Ba3YFe2O9 (space group P-3m1) by r2SCAN+U -> Js 0.40 T, spin polarization at the Fermi level 92 %
W3Mo8 (space group C2/m) by r2SCAN -> total DOS at the Fermi energy calculated with SOC 0.50 per eV per atom
orthorhombic TaNiAl (space group Amm2) by r2SCAN -> enthalpy of formation -0.46 eV/atom
hexagonal Ta6FeAs2 (space group P-62m) by r2SCAN -> magnitude of ms(Fe) with SOC 0.44 μ_B